First-principles data

We ran PET-MAD-S 1.6 (machine-learned potential) on tetragonal TiWGe2 (space group P4mm) and found that its arithmetic mean of the Voigt and Reuss shear moduli is 88.76 GPa, its E_Hill is 222.3 GPa, its c11 is 241.3 GPa, its c12 is 81.63 GPa, its c13 is 92.45 GPa and its c33 is 353.6 GPa.
We ran DFT-PBEsol on tetragonal WMoC (space group I-4m2) and found that its electronic density of states near the Fermi level (within about 0.2 eV) is 0.411 states/eV per atom, its arithmetic mean of the Voigt and Reuss shear moduli is 192.1 GPa, its E_Hill is 479.6 GPa, its c11 is 714.9 GPa, its c12 is 112.3 GPa and its c13 is 174.0 GPa.
When monoclinic Cu3InGa2O6 (space group C2/m) is calculated with DFT-PBEsol, the arithmetic mean of the Voigt and Reuss shear moduli is 52.37 GPa, the E_Hill is 141.2 GPa, the frequency of the highest optical mode at Γ in the computed cell is 690.4 cm-1, the mixing enthalpy with respect to R-3m CuGaO2 and R-3m CuInO2 is 15.52 meV atom⁻¹, the Poisson's ratio from the Hill-averaged bulk and shear moduli is 0.348 and the speed of sound (longitudinal, polycrystalline) is 5.945 km s⁻¹.
We ran DFT-PBEsol on Heusler NbNi2Ga and found that its calculated E_gap is 0.00 eV. In experiments on NbNi2Ga (Fm-3m), the band gap is 0 eV (Heusler, a metal, no gap).